First-principles data

ScGaAlN3 (space group Imm2) | GGA-PBE | volume: 10.0 Å3/atom
chalcopyrite copper indium selenide, (110) surface plane, 6.2 Å film | PBE+D4 | EA: 4.28 eV [experimental value: CuInSe2 (chalcopyrite, I-42d): electron affinity 4.58 eV (300 K)]